Q: What does r²SCAN give for Ba4SnGe (barium tin germanide) (space group C2/c, No. 15)?
A: The g(EF) is 0.35 per eV per atom.

Task: estimate the r²SCAN result for Y3Ni2Sn4 intermetallic (space group C2/m, No. 12).
Answer: g(EF) 0.45 per eV per atom

Q: What does r²SCAN give for SrIrPdGa2 intermetallic (space group I-4m2, No. 119)?
A: The g(EF) is 0.42 per eV per atom.

Q: What does r²SCAN give for LaAgZn2 (space group Cmcm)?
A: The g(EF) is 0.61 per eV per atom.

Task: estimate the r²SCAN result for PtZnSn intermetallic (space group Pnma, No. 62).
Answer: g(EF) 0.37 per eV per atom

Q: What does r²SCAN give for Co2Pt3Zn intermetallic (space group P4/mmm, No. 123)?
A: The g(EF) is 0.55 per eV per atom.

Task: estimate the r²SCAN result for TaIr2Zn intermetallic (space group I4/mmm, No. 139).
Answer: g(EF) 0.25 per eV per atom

Task: estimate the r²SCAN result for Ca4Cu5Ge3 (calcium copper germanide) (space group Cm, No. 8).
Answer: g(EF) 0.25 per eV per atom

Task: estimate the r²SCAN result for ScPd2Au2 intermetallic (space group C2/m, No. 12).
Answer: g(EF) 0.45 per eV per atom

Task: estimate the r²SCAN result for NiAs-type PtSb.
Answer: g(EF) 0.45 per eV per atom

Task: estimate the r²SCAN result for Pd5InBi2 (space group I4/mmm).
Answer: g(EF) 0.33 per eV per atom

Task: estimate the r²SCAN result for NiIr3Si2 (nickel iridium silicide) (space group P-4m2, No. 115).
Answer: g(EF) 0.54 per eV per atom

Q: What does r²SCAN give for Cu3AlTe4 (copper aluminum telluride) (space group P-43m, No. 215)?
A: The g(EF) is 0.65 per eV per atom.

Q: What does r²SCAN give for ScZrRhPd intermetallic (space group F-43m, No. 216)?
A: The g(EF) is 0.77 per eV per atom.

Q: What does r²SCAN give for SrLaB12 (space group P4/mmm)?
A: The g(EF) is 0.076 per eV per atom.

Q: What does r²SCAN give for Ba2Pd2Ga (space group Immm)?
A: The g(EF) is 0.61 per eV per atom.

Task: estimate the r²SCAN result for BaAu4Bi (space group F-43m).
Answer: g(EF) 0.31 per eV per atom

Task: estimate the r²SCAN result for CaAg3Ga2 (space group P6/mmm).
Answer: g(EF) 0.38 per eV per atom

Task: estimate the r²SCAN result for Sc3TiAl4 intermetallic (space group P4/mmm, No. 123).
Answer: g(EF) 0.34 per eV per atom

Task: estimate the r²SCAN result for TmPdAs (space group Pnma).
Answer: g(EF) 0.015 per eV per atom

Task: estimate the r²SCAN result for HfRhZn2 intermetallic (space group Pmmn, No. 59).
Answer: g(EF) 0.35 per eV per atom

Q: What does r²SCAN give for Zr6ON (space group R32, No. 155)?
A: The g(EF) is 0.72 per eV per atom.

Task: estimate the r²SCAN result for YAuIn intermetallic (space group P63/mmc, No. 194).
Answer: g(EF) 0.45 per eV per atom

Task: estimate the r²SCAN result for Ni4Zn intermetallic (space group I4/m, No. 87).
Answer: g(EF) 0.80 per eV per atom

Task: estimate the r²SCAN result for V6GaAs (vanadium gallium arsenide) (space group Pm-3, No. 200).
Answer: g(EF) 1.28 per eV per atom

Task: estimate the r²SCAN result for MgZrCuAu intermetallic (space group F-43m, No. 216).
Answer: g(EF) 0.41 per eV per atom

Q: What does r²SCAN+U give for NiIrO4 (nickel iridium oxide) (space group I41md, No. 109)?
A: The g(EF) is 0.37 per eV per atom.

Task: estimate the r²SCAN result for SrPdGa2 intermetallic (space group R-3m, No. 166).
Answer: g(EF) 0.54 per eV per atom

Q: What does r²SCAN give for Ba2In2Sn3 (space group C2/m)?
A: The g(EF) is 0.39 per eV per atom.

Task: estimate the r²SCAN result for Ag6SnF12 (silver tin fluoride) (space group R-3, No. 148).
Answer: g(EF) 0.44 per eV per atom

Task: estimate the r²SCAN result for Hf2NiB2 (hafnium nickel boride) (space group Cmmm, No. 65).
Answer: g(EF) 0.42 per eV per atom

Q: What does r²SCAN give for Sr3LaAl8 (space group R3m)?
A: The g(EF) is 0.40 per eV per atom.